DFT results

formula & case & functional & shortest bond from adsorbate C to surface Mo [Å] & longest C-C bond length within the adsorbate [Å] \\
\hline
PhEt adsorbed on Mo(110) & PhEt: ethylbenzene & rev-vdW-DF2 & 2.20 & 1.53 \\